Simulation summary

Nb4Li3KO12 (space group R3) by DFT (LDA) => hole mass (harmonic mean over directions) 2.603 m_e
MoNbAs2 (space group P-3m1), substitutional Sn on the As site (Sn_As) (site 2 of 2), substitution level 1/16 by DFT-PBEsol => density of states within about 0.4 eV of the Fermi level 0.477 states/eV per atom